{"formula": "Heusler ScCu2Ga", "sg": "Fm-3m", "case": "(100) surface, ending in half a plane of Cu over ScGa", "xc": "r2SCAN", "surface energy [J/m2]": 1.70}
{"formula": "Li8TaNb7O24", "sg": "R3", "case": "(10-10) surface plane, terminated by 4 O over Li4TaNb3O4, from the bulk band edges", "xc": "r2SCAN", "ionization potential [eV]": 8.32}
{"formula": "Sr2GaAlSe5", "sg": "Cmc21", "case": "Ga on the Al site", "xc": "r²SCAN+rVV10 with HSE06 band edges", "emission width at 300 K (hole capture at charge -1) [eV]": 0.39}
{"formula": "IrPtBi4", "sg": "P2/m", "xc": "r²SCAN+rVV10", "volume [Å³/atom]": 25.9}
{"formula": "LuNi4B", "sg": "P6/mmm", "case": "dilute O substitutional on B", "xc": "r2SCAN", "heat of solution at saturation [eV]": 4.62, "change of volume [Å³ per solute atom]": 0.6}
{"formula": "TlGeS2", "sg": "Pnma", "case": "Cl on S's site, site 4c at 0.01 0.25 0.92", "xc": "r²SCAN+rVV10 with HSE06 band edges", "transition level above valence band (+1/-1) [eV]": 1.22, "transition level below conduction band (+1/-1) [eV]": 0.89}
{"formula": "HfTiO4", "sg": "P-1", "case": "self-trapped electron", "xc": "r2SCAN", "trapping energy [eV]": 0.62, "level below conduction band [eV]": 1.42, "distortion energy [eV]": 0.80, "hopping barrier [eV]": 0.17}
{"formula": "In0.867Bi0.133N", "sg": "P63mc", "case": "random alloy", "xc": "r2SCAN", "remark": "The cell didn't keep the structure that is given, since its atoms moved up to 1.4 Å from their sites, so its values are those of a distorted form", "mean lengths of the given structures bonds (In–N) [Å]": 2.17, "mean lengths of the given structures bonds (Bi–N) [Å]": 2.37}
{"formula": "α-quartz SiO2", "sg": "P3221", "case": "C substitutional on O neighboring an As substitutional on Si", "xc": "HSE06", "remark": "As_Si–C_O can rearrange into a lower defect; the host may rearrange around As_Si–C_O(+2)", "net spin moment (charge +2) [μB]": 1}
{"formula": "Sr3MnN3", "sg": "P63/m", "case": "neutral vacant N site, N-rich", "xc": "r2SCAN", "unrelaxed formation energy [eV]": 2.94, "change of net moment [μB]": 1}
{"formula": "Gd2Zn(SO4)2(TeO3)2", "sg": "P-1", "case": "(010) surface plane, terminated by O over O and OTe", "xc": "r2SCAN", "empty surface states below conduction bottom [eV]": 0.11, "tensile surface stress averaged over directions [N/m]": 0.2}
{"formula": "Mg2Ir3Sb", "sg": "P-3m1", "case": "Mg and Sb on each other's sites, charge: 0", "xc": "r2SCAN", "energy to exchange two nearby atoms [eV]": 0.69}